Formula & Symmetry & Case & Method & Remark & Highest zone-center phonon [cm⁻¹] \\
\hline
C10H8 & P21/c & at 1.5 GPa & MACE-MPA-0+D3(BJ) (machine-learned potential) & doubtful: it relaxed to a cell whose proportions differ from the given one's by over 8%; without LO-TO splitting & 3177 \\
LuFeSi & P$\bar{6}$2m & - & PET-OMat-S (machine-learned potential) & without LO-TO splitting & 342 \\
Pb$_4$ZnSeTe$_4$ & Cm & - & r2SCAN & without LO-TO splitting & 177 \\
CdHgSTe & P3m1 & +0.5% biaxial strain in the (11-20) plane & r2SCAN & without LO-TO splitting & 233 \\
Cu$_6$SnTeS$_8$ & F$\bar{4}$3m & - & MACE-MPA-0 (machine-learned potential) & without LO-TO splitting & 316 \\
CH4 & I-43m & at 1.5 GPa & r2SCAN+D3(BJ) & without LO-TO splitting & 3175 \\
C$_4$H$_{12}$P$_{10}$S$_8$ & P$\bar{1}$ & - & rVV10 & without LO-TO splitting & 2594 \\
CTe$_2$ & Cmce & - & vdW-DF-C09 & without LO-TO splitting & 1014 \\
SrCrMoO$_6$ & Cm & - & MACE-MPA-0 (machine-learned potential) & without LO-TO splitting & 893 \\
C$_2$H$_6$Br$_2$SSe & P2$_1$/c & external pressure of 0.5 GPa & rVV10 & without LO-TO splitting & 3093 \\
CoCu$_2$ & P$\bar{3}$m1 & - & BLYP & without LO-TO splitting & 222 \\
C$_2$Cl$_4$N$_3$P & Cmcm & external pressure of 2 GPa & rVV10 & without LO-TO splitting & 1489 \\